Simulation summary

Formula; Space group; Case; Functional; Remark; m_loc(Pt), q = +6, PAW-sphere projection [Bohr magnetons]; m_loc(Pt), q = +5, PAW-sphere projection [Bohr magnetons]; m_loc(Pt), q = +4, PAW-sphere projection [Bohr magnetons]
ferroelectric LiTaO3; R3c; Pt on Li's site; r2SCAN; the spin is unsure; 0.65; 0.54; 0.34